{"compound": "In4GaSb5", "space_group": "R-3m", "method": "DFT-r2SCAN", "heat of formation [eV atom⁻¹]": -0.03}